Crystal; Symmetry; Theory; E_form [eV per atom]
Sr3SnOS4; R3c; r2SCAN; -2.0
Fe3Al4Si; No. 15; r2SCAN; 0.0
Ba6Ni3ScHfRuO18; No. 160; r2SCAN+U; -2.5
Ti3Zn2N; P4132; r2SCAN; -0.8
beryllium silicon nitride (BeSiN2); No. 155; HSE06; -1.2
Er3NiAl3Ge2; No. 189; r2SCAN; -0.8
Cu2SiO4; No. 129; r2SCAN+U; -1.7
VCr2CoAs3; No. 164; r2SCAN+rVV10; -0.3
YMn2AlC; No. 63; r2SCAN; -0.3
TaCo4Ge4; No. 4; r2SCAN; -0.2
Cs4MnCl6; No. 128; r2SCAN+U+rVV10; -2.1
LiCuAsO4; No. 84; r2SCAN+U; -1.5
LaNdAcMnPO3Te; No. 129; HSE06; -2.7
BaAg; No. 63; r2SCAN; -0.3
TlMnO3; No. 62; r2SCAN; -1.4
Fe4CoPt3; No. 123; r2SCAN; -0.3